rutile TiO₂ by PBE => E − E_anatase 31.13 meV/atom